Calculated properties

r2SCAN+U predicts that K₂Co₃V₂O₈(OH)₂ in C2/m (T = 300 K) has a frequency below which heat is carried in 100 nm grains (50%) of 64 cm-1 and a frequency below which heat is carried in 100 nm grains (90%) of 181 cm-1.

r2SCAN with spin–orbit coupling predicts that valence-band holes in β-vanadium pentoxide has a Seebeck coefficient at 300 K (doping 1e+18 per cm³) of 710 μV/K, a Seebeck coefficient at 300 K (doping 1e+19 per cm³) of 512 μV/K, a Seebeck coefficient at 300 K (doping 1e+20 per cm³) of 318 μV/K and a Seebeck coefficient at 300 K (doping 1e+21 per cm³) of 150 μV/K.

HSE06 with spin–orbit coupling gives CB electrons in Hg₂BeTe₃ in Cmc2₁ a highest power factor over relaxation time (300 K) of 2.7 ×10¹⁰ W/(m K² s), a highest power factor over relaxation time (600 K) of 12 ×10¹⁰ W/(m K² s) and a highest power factor over relaxation time (900 K) of 29 ×10¹⁰ W/(m K² s).

r2SCAN meta-GGA gives Zn₂CrN₃ in Cmc2₁ (remark: without LO-TO splitting) a highest zone-center phonon of 806 cm-1.